First-principles data

At the optB88-vdW//rev-vdW-DF2 level, CH2NH2* dissociation to CH2* + NH2* on TaSi2(10-12)-Si (remark: not checked against measurements; the surface itself rearranges) shows a reaction energy at infinite separation of the adsorbed species of -0.77 eV.
According to RPBE//rev-vdW-DF2, the reaction Ru(cyclo[C(CHCH3)CHCHCHCH])(dmpd)* → Ru(dmpd)* + cyclo[C(CHCH3)CHCHCHCH]* on Ru(10-11) (dmpd: 2,4-dimethylpentadienyl) (remark: this method puts whole depositions too far uphill; close to its periodic image, so may depend on the cell's size) has a reaction energy at infinite separation of the adsorbed species of -1.15 eV.
At the rev-vdW-DF2//r²SCAN+rVV10 level, the reaction OH* + EtSH → SEt* + H2O (EtSH = ethanethiol) on amorphous Al2O3 with 7.2 OH per 100 Å² of surface (1.11 nm² supercell) (remark: not checked against measurements; one patch of a glass that a learned potential made; other bonds change too; the slab has a lower form) shows an E(adsorbed products) − E(separated reactants) of -0.02 eV, a ΔEr for non-interacting reactants going to non-interacting products of 0.96 eV and a product desorption energy of 0.98 eV.
At the r²SCAN+rVV10//rev-vdW-DF2 level, the reaction SiCl2N(CH3)2* → N(CH3)2* + SiCl2* on Si-terminated hexagonal MoSi2(10-11) (remark: not checked against measurements) shows a reaction energy at infinite separation of the adsorbed species of -0.21 eV.
According to r²SCAN+rVV10//rev-vdW-DF2, the reaction SiIN(C(CH3)(NCH3))(CH3)* → SiN(C(CH3)(NCH3))(CH3)* + I* on Sc/Si-terminated ScSi(010) (axes c < a < b) (remark: not checked against measurements; the program warned about an electronic state) has a reaction energy at infinite separation of the adsorbed species of -1.42 eV.
According to r²SCAN+rVV10//rev-vdW-DF2, the reaction CH3O* → CH3* + O* on Si-terminated tetragonal WSi2(112) (remark: not checked against measurements; the surface itself rearranges) has a reaction energy at infinite separation of the adsorbed species of -1.18 eV.
According to rev-vdW-DF2, the reaction NiCp2* → Ni(cyclo[CCHCHCHCH])(Cp)* + H* on Si-terminated NiSi2(111) (remark: this method puts whole depositions too far uphill) has a reaction energy at infinite separation of the adsorbed species of -1.00 eV.
At the optB88-vdW//rev-vdW-DF2 level, the surface reaction Al(CH2CHCH2)I_ads → AlI_ads + CH2CHCH2_ads at the Al/Ir-terminated (110) surface of IrAl (remark: this method puts whole depositions too far uphill) shows a reaction energy at infinite separation of the adsorbed species of -0.38 eV.